Simulation summary

We ran r2SCAN+rVV10 on AgCdInSe3 [Cm] and found that its magnetic moment is 0.00 μB/atom.

When Hf3Fe2Si3 [Cmcm] is calculated with r2SCAN, the magnetic moment is 0.00 μB/atom.

When AlSiP₃ [Pnma, No. 62] is calculated with r2SCAN+rVV10, the magnetic moment is 0.00 μB/atom.

We ran r2SCAN on YScO3 [Ibca] and found that its magnetic moment is 0.00 μB/atom.

When Ca₂BiO₂(AsO₄) [Cmc2₁, No. 36] is calculated with HSE06, the magnetic moment is 0.00 μB/atom.

When Ba₂LaInSe₅ [Cmc2₁, No. 36] is calculated with r2SCAN+rVV10, the magnetic moment is 0.00 μB/atom.

We ran r2SCAN+rVV10 on SrIrBe [P4/nmm] and found that its magnetic moment is 0.00 μB/atom.

When Ag₂HgSnTe₂S₂ [P1, No. 1] is calculated with r2SCAN+rVV10, the magnetic moment is 0.00 μB/atom.